{"formula": "Ti2Si2TeSe", "sg": "P4mm", "xc": "PBEsol", "bulk modulus [GPa]": 83}
{"formula": "MgScS2", "sg": "R-3m", "xc": "HSE06", "bulk modulus [GPa]": 92}
{"formula": "ordered Hf0.5Zr0.5SnO4", "sg": "Immm", "xc": "MACE-MPA-0 (machine-learned potential)", "bulk modulus [GPa]": 186}
{"formula": "ZrCuPdAl", "sg": "F-43m", "xc": "PBEsol", "bulk modulus [GPa]": 154}
{"formula": "ZrPtS2Se2", "sg": "C2/m", "xc": "rVV10", "bulk modulus [GPa]": 35}
{"formula": "LaAgZn2", "sg": "F-43m", "xc": "HSE06", "bulk modulus [GPa]": 62}
{"formula": "YAgTeSe", "sg": "Cmm2", "xc": "PET-MAD-S 1.6 (machine-learned potential)", "bulk modulus [GPa]": 48}
{"formula": "Y2RuPtZn", "sg": "Imm2", "xc": "PBEsol", "bulk modulus [GPa]": 120}
{"formula": "TiCuAl4", "sg": "P4/mmm", "xc": "PBEsol", "bulk modulus [GPa]": 89}
{"formula": "ordered AlAs0.2Sb0.8", "sg": "Imm2", "xc": "PBEsol", "bulk modulus [GPa]": 57}
{"formula": "palladium diantimonide (PdSb2)", "sg": "Pnnm", "xc": "PBEsol", "bulk modulus [GPa]": 98}
{"formula": "ordered Ba0.25Ca0.75S", "sg": "P4/mmm", "xc": "LDA", "bulk modulus [GPa]": 61}
{"formula": "Al3PO7", "sg": "R3m", "xc": "SevenNet-0 (machine-learned potential)", "bulk modulus [GPa]": 164}
{"formula": "RbKLiAs", "sg": "P21/m", "xc": "HSE06", "bulk modulus [GPa]": 16}
{"formula": "InGaAlAs3", "sg": "Imm2", "xc": "PET-OMAD-S+D3(BJ) (machine-learned potential)", "bulk modulus [GPa]": 66}
{"formula": "Ag2HfCl6", "sg": "P-31m", "xc": "vdW-DF2", "bulk modulus [GPa]": 18}
{"formula": "Au5In", "sg": "P-6m2", "xc": "PBEsol", "bulk modulus [GPa]": 142}
{"formula": "Li3Ag2AuF6", "sg": "C2/m", "xc": "PBEsol", "bulk modulus [GPa]": 65}
{"formula": "ordered CsZnAs0.75P0.25", "sg": "Imm2", "xc": "PBEsol", "bulk modulus [GPa]": 34}
{"formula": "CaPbF4", "sg": "P4/mmm", "xc": "r²SCAN", "bulk modulus [GPa]": 83}
{"formula": "ordered Ta1.5Nb2.5Pt", "sg": "Amm2", "xc": "PBEsol", "bulk modulus [GPa]": 208}
{"formula": "ordered Ga0.2Al0.8P", "sg": "I-4m2", "xc": "PBEsol", "bulk modulus [GPa]": 87}
{"formula": "K5H3F2", "sg": "C2/m", "xc": "PBEsol", "bulk modulus [GPa]": 20}
{"formula": "SrMgCuZn", "sg": "R3m", "xc": "PBEsol", "bulk modulus [GPa]": 39}